Computed values

- barium calcium bismuth hydride (BaCaBiH) in P6̄m2: HSE06 hybrid DFT cell volume per atom 29.5 A^3/atom
- ordered Cs₀.₂₅Rb₀.₇₅Br₂ in Cm: DFT (PBEsol) G_Hill 3.28 GPa, VRH-averaged elastic modulus E 8.92 GPa, highest Gamma-point phonon wavenumber of the calculated cell 213.7 cm^-1, excess enthalpy over a mechanical mixture of C2/m CsBr₂ and C2/m RbBr₂ 2.256 meV atom⁻¹, Poisson's ratio νH in the Hill approximation 0.357, longitudinal sound velocity vl (polycrystalline) 2.066 km/s
- silver niobium oxide (AgNb₃O₈) in C2/c: MACE-MPA-0 (machine-learned potential) lowest Γ-point phonon frequency excluding acoustic modes (imaginary reported as negative) 61.55 cm^-1
- cadmium lead fluoride (CdPbF₆) in R3̄, fixed ZnPbF₆ cell: r2SCAN meta-GGA mean distance to the closest neighbouring atom 2.080 Å, average of the 6 shortest interatomic distances from the Cd site 2.196 Å
- rubidium gold arsenide (Rb₂AuAs) in Cmcm: PET-OMAD-S+D3(BJ) (machine-learned potential) bulk elastic modulus 25 GPa
- ordered Cd₀.₄Hg₀.₆Te in R3m: PET-MAD-S 1.6+D3(BJ) (machine-learned potential) C44 6.99 GPa, Poisson's ratio νH in the Hill approximation 0.396, longitudinal sound velocity vl (polycrystalline) 2.754 km/s, shear sound speed (polycrystalline) 1.145 km/s, elastic-constant Debye temperature TD 118.2 K
- Al₂Se₂Te in I4₁md, at 4 GPa: DFT (PBEsol) lowest Γ-point phonon frequency excluding acoustic modes (imaginary reported as negative) 40.62 cm^-1, direction-averaged lattice contribution to the thermal conductivity at 300 K 2.456 W/(m·K), lattice contribution to the thermal conductivity normal to the c axis at 300 K 2.488 W/(m·K), κL along the c axis at 300 K 2.393 W/(m·K), directionally averaged lattice thermal conductivity at 300 K without isotope scattering 2.497 W/(m·K)
- tungsten titanium carbide (W₂TiC₃) in I4/mmm: PET-OMAD-S (machine-learned potential) enthalpy of formation -0.27 eV/atom
- magnesium cadmium zinc sulfide (MgCd₂Zn₃S₆) in Pmm2: DFT (PBEsol) static dielectric constant 8.9
- MoCo in P4/mmm, +2% biaxial strain in the (001) plane: BEEF-vdW (remark: without LO-TO splitting) highest optical phonon frequency at Γ 223 cm^-1
- YScN2 in P3m1: M06 calculated lowest direct band-gap energy E_dir 2.383 eV
- V₂Pt₃ intermetallic in I4/mmm: DFT (PBEsol) electronic DOS in a window of about ±0.2 eV centered on the Fermi energy 0.671 states/eV per atom, G_Hill 137.3 GPa, VRH-averaged elastic modulus E 352.1 GPa, C11 555.3 GPa, C12 90.13 GPa, C13 173.2 GPa